Relaxed structures from a DFT study of the etch step *Ti + *NH2 + HF(g) → *Ti-F + NH3(g) (HF turning NH2 into NH3; once the site has reacted with 1 HF) on TiN(111), with a full layer of NH in the places of the next N

They can include metastable forms and reference structures, such as a clean host or a free molecule. Learned potentials proposed many of the starting structures, and made any amorphous part.

A slab (F2H11N47O12Ti48), relaxed in r2SCAN+rVV10 with the first 48 atoms held:
120
Lattice="10.3475 0 0 -5.1737 8.9612 0 0 0 25" pbc="T T F"
O 1.725 0 6
O 6.898 0 6
O -0.862 1.494 6
O 4.311 1.494 6
O 1.725 2.987 6
O 6.898 2.987 6
O -0.862 4.481 6
O 4.311 4.481 6
O -3.449 5.974 6
O 1.725 5.974 6
O -0.862 7.468 6
O 4.312 7.468 6
Ti 3.449 0 6.95
Ti 8.623 0 6.95
Ti 0.862 1.494 6.95
Ti 6.036 1.494 6.95
Ti -1.725 2.987 6.95
Ti 3.449 2.987 6.95
Ti 0.862 4.481 6.95
Ti 6.036 4.481 6.95
Ti -1.725 5.974 6.95
Ti 3.449 5.974 6.95
Ti -4.311 7.468 6.95
Ti 0.862 7.468 6.95
N 0 0 8.169
N 5.174 0 8.169
N 2.587 1.494 8.169
N 7.761 1.494 8.169
N 0 2.987 8.169
N 5.174 2.987 8.169
N -2.587 4.481 8.169
N 2.587 4.481 8.169
N 0 5.974 8.169
N 5.174 5.974 8.169
N -2.587 7.468 8.169
N 2.587 7.468 8.169
Ti 1.725 0 9.389
Ti 6.898 0 9.389
Ti -0.862 1.494 9.389
Ti 4.311 1.494 9.389
Ti 1.725 2.987 9.389
Ti 6.898 2.987 9.389
Ti -0.862 4.481 9.389
Ti 4.311 4.481 9.389
Ti -3.449 5.974 9.389
Ti 1.725 5.974 9.389
Ti -0.862 7.468 9.389
Ti 4.312 7.468 9.389
N 0.858 1.502 10.61
N 6.039 1.487 10.614
N -1.719 2.997 10.596
N 3.455 2.978 10.596
N 0.864 4.488 10.614
N 6.033 4.472 10.609
N -1.718 5.976 10.614
N 3.443 5.976 10.614
N 0.871 7.468 10.613
N 6.022 7.468 10.598
N -1.718 8.96 10.614
N 3.443 8.96 10.613
Ti -0.001 0.004 11.825
Ti 2.588 1.494 11.829
Ti 7.782 1.531 11.804
Ti -0.017 3.017 11.849
Ti 5.158 2.957 11.847
Ti 2.608 4.443 11.806
Ti -2.585 4.482 11.829
Ti 5.173 5.968 11.826
Ti -2.627 7.47 11.8
Ti 0.035 6.022 11.885
Ti 2.564 7.468 11.898
Ti 0.036 8.915 11.884
N 6.915 0.03 13.036
N 4.311 1.477 13.05
N 9.479 1.496 13.05
N 6.902 2.982 13.05
N -0.863 4.498 13.05
N 1.742 5.944 13.036
N -3.445 5.985 13.047
N -0.895 7.468 13.032
N -3.445 8.951 13.048
N 1.728 2.992 13.05
N 4.305 4.478 13.051
N 4.309 7.468 13.05
Ti 3.492 0.031 14.181
Ti 8.581 0.021 14.241
Ti 6.071 1.469 14.244
Ti 0.897 4.505 14.245
Ti -1.684 5.944 14.181
Ti 3.405 5.958 14.242
Ti 5.92 7.469 14.24
Ti 0.867 1.492 14.271
Ti -1.716 2.992 14.311
Ti 3.459 2.985 14.31
Ti 6.036 4.484 14.273
N 2.59 1.462 15.337
N 0.008 2.989 15.346
N 5.182 2.986 15.347
N -2.584 4.512 15.338
N 5.182 5.984 15.342
F -2.61 7.468 15.328
N -5.164 8.952 15.342
N 7.765 1.505 15.362
N 2.59 4.471 15.362
N 5.094 0.069 15.517
N -0.081 5.906 15.516
N 2.685 7.469 15.515
Ti 0.859 7.468 16.071
H 4.795 0.6 16.337
H -0.379 5.376 16.337
H 3.28 7.47 16.345
H 0.011 0.027 16.357
H 2.559 1.413 16.351
H 7.767 1.497 16.376
H 0.075 2.951 16.358
H 5.253 3.019 16.359
H 2.593 4.477 16.376
H -2.616 4.559 16.352
H 5.182 5.949 16.357
F 0.89 7.468 17.854
